Simulation summary

We ran DFT-HSE06 on ordered Ba0.5Sr0.5Cu2O2 (space group I-4m2, no. 119) (remark: doubtful: it includes the strain energy of another functional's geometry) and found that its ΔH_mix relative to BaCu2O2 (I41/amd) and SrCu2O2 (I41/amd) is 8.222 meV atom⁻¹.

We ran LC-ωPBE+SOC on HfTiN2S (space group I4mm, no. 107) (ε_biax = -1% in the (001) plane) and found that its calculated bandgap is 6.54 eV.

We ran DFT-PBEsol on Ba2N2Cl (space group C2/c, no. 15) and found that its bulk elastic modulus is 43 GPa.

When CaAg2Se2 (space group P-3m1, no. 164) is calculated with DFT-PBEsol, the me* is 0.08 m0.

We ran evGW@r2SCAN on InGa4N5 (space group I-4m2) and found that its calculated direct band gap is 2.285 eV. As measured, In0.20Ga0.80N (alloy, P63mc) has a band gap of 2.4 eV (film, 298 K, n-type, corrected for Fermi energy using interpolated electron mass, resonant Raman scattering).

When hexagonal gallium(II) sulfide ([1-100], [11-20] shear strain component = +1.12%) is calculated with r2SCAN+D3(BJ), the calculated bandgap is 1.90 eV. In experiments on unstrained GaS (P63/mmc), the band gap is 2.5 eV.

When ordered Ba0.75Sr0.25 (space group Pm-3m, no. 221) is calculated with DFT-PBEsol, the cell parameter a is 6.124 Å, the theoretical density is 3.612 g/cm3 and the mean distance to the closest neighbouring atom is 4.330 Å.

We ran OFR2 on LaO2 (space group I4/mmm, no. 139) and found that its volume per atom is 13.3 Å3/atom.

We ran DFT-PBEsol on RbAlGeBr6 (space group P312, no. 149) and found that its wavenumber of the lowest-lying optical phonon at the Brillouin zone centre (negative if imaginary) is 11.03 cm⁻¹, its ε∞ (isotropic average) is 3.574, its directionally averaged long-wavelength refractive index is 1.891 and its linear birefringence (e-ray index minus o-ray index) is -0.276.

We ran DFT-PBEsol on Cu2AgZn (space group P4/mmm, no. 123) and found that its wavenumber of the lowest-lying optical phonon at the Brillouin zone centre (negative if imaginary) is 114.4 cm⁻¹.

We ran DFT-PBEsol on Ti2WNi (space group P4/mmm, no. 123) and found that its wavenumber of the lowest-lying optical phonon at the Brillouin zone centre (negative if imaginary) is 149.3 cm⁻¹, its ρph(300 K) in the ab plane is 22.10 μΩ·cm, its phonon resistivity ρph parallel to c at T = 300 K is 31.29 μΩ·cm, its electron-phonon coupling strength λ is 0.495 and its electronic mean free path at T = 300 K is 3.985 nm.

We ran DFT-PBEsol on Sc6Ir3Cu2Ag (space group Immm, no. 71) and found that its volume per atom is 16.7 Å3/atom.

We ran DFT-PBEsol on Cu3Au-type Pt3In (ε_biax = +1.6% in the (111) plane) and found that its density of states within about 0.2 eV of the Fermi energy is 0.750 states/eV per atom, its average band velocity magnitude at EF is 3.912 10⁵ m/s, its E_strain is 8.445 meV atom⁻¹ and its average in-plane stress (σxx + σyy)/2 (tensile > 0) is 5.097 GPa.

When AgPt (space group P4/nmm, no. 129) (2/2 superlattice) is calculated with DFT-PBEsol, the ρph(300 K) in the ab plane is 9.255 μΩ·cm, the phonon resistivity ρph parallel to c at T = 300 K is 15.03 μΩ·cm, the electron-phonon coupling strength λ is 0.364 and the electronic mean free path at T = 300 K is 10.76 nm.

We ran DFT-r2SCAN on AlB3P2Sb2 (space group Cmm2, no. 35) (at 6 GPa) and found that its calculated bandgap is 0.00 eV.

When MgYIr2Ga2 (space group P-3m1, no. 164) (ε_biax = -1% in the (0001) plane) is calculated with BLYP, the density of states within about 0.2 eV of the Fermi energy is 0.307 states/eV per atom.